- NbWV$_{2}$O$_{8}$ in P2/m, monoclinic, -0.75% [100] uniaxial strain: PBE net spin moment 0.34 μB/atom